PET-MAD-S 1.6 (machine-learned potential) gives Cd5S3Te2 (space group I-4m2) an elastic constant C44 of 21.68 GPa, a Poisson's ratio (Hill average) of 0.360, a longitudinal speed of sound in a polycrystal of 3.658 km/s, a transverse speed of sound in a polycrystal of 1.711 km/s and an elastic Debye temperature of 186.7 K.
PBEsol predicts that Li₂PRbS₂Se₂ (space group Fmm2) has a shear modulus (Hill average) of 12.94 GPa, a Young's modulus (Hill average) of 33.50 GPa, a highest zone-centre vibration of the computed cell of 533.9 cm⁻¹, an energy of mixing from Li2RbPS4 and Li2RbPSe4 in the I-42m structure of 3.916 meV/atom, a Poisson's ratio (Hill average) of 0.295 and a longitudinal speed of sound in a polycrystal of 3.770 km/s.
r2SCAN predicts that CuGaHg₂Te₄ (space group Cm) (fixed CuHg₂InTe₄ cell) (remark: without LO-TO splitting) has a highest zone-center phonon frequency of 182 cm⁻¹.
r2SCAN gives CuPbS₇Y₃ (space group P6₃) a mean electron effective mass of 0.52 electron masses.